splitting of an adsorbed C2H6 molecule into 2 CH3 adspecies on Mo(111) by harmonic transition-state theory on RPBE//rev-vdW-DF2 -> lg(k_rev/s⁻¹) at 300 °C, site-normalised, unit coverages -4.4, reactive sticking coefficient at 300 °C (log10) -20.1